First-principles data

Formula	Symmetry	Functional	Remark	Energy of mixing from Ir and Ni in the Fm-3m structure [meV/atom]
tetragonal NiIr	P4/mmm	rSCAN	doubtful: the cell and its end members may not have kept one structure	56.79